DFT results

Q: What does GGA-PBEsol give for the band of the C-C stretch of CH bonded to two C and Ru (mixed with the bend of CH bonded to two C and Ru; C-C stretch of CH2 bonded to two C; the highest in wavenumber of 4 such; one mode per cell) at the reacting site after the step Ru(EtCp)2 → C14H17Ru* + H* (Ru(EtCp)2 dissociates at a C-H bond of an ethyl's CH3) on Ir(111), with a quarter layer of O in fcc hollows (2×2) (1.0 nm² cell) (remark: the product may have lower forms)?
A: The mean length of the stretching bonds is 1.436 Å.

Task: estimate the GGA-PBEsol result for ZrC in Fm-3m (shear plane (110), shear direction [1-10], remaining stresses zero) (remark: not checked against measurements; in r2SCAN an instability sets in before the peak).
Answer: engineering shear strain at the peak stress 28 %

Task: estimate the r2SCAN ΔSCF on r2SCAN+rVV10 geometries result for a C atom (in C7H6O; bonded to 3 C) of reacted benzaldehyde (turned into C8H9O (with CH3 from the slab, on Si)) on a-SiO2 terminated by OSi(CH3)3 (2.1 nm⁻²) and OH (2.1 nm⁻²) (surface coverage 0.69 nm⁻²) (remark: its lab check passed, but had no case like this; one small patch, and a learned potential made the glass; the surface is metastable, as it has a lower form; other products may be lower).
Answer: core-level C 1s binding energy (from the vacuum level of the adsorbate-free surface, calibrated to one measured line) 289.39 eV

Task: estimate the PBE0-D3(BJ)/SMD//B3LYP-D4 result for Si–Ge bond oxidation in SiH2(OH)-GeH3 (SiGe model cluster) by aqueous ClO⁻ (one-step oxidation pathway at c_etchant = 1 M, model with 3 additional explicit H₂O) (remark: this method missed its lab check; the change with temperature is unreliable; only the oxidant's O transfer was searched, and its Cl transfer may be much faster; ωB97M-V's barriers for Ge and SiGe are far above those from measured etch rates).
Answer: log10 of the Eyring rate per bond in s⁻¹ (80 °C, 1 mol/L of etchant) 5.7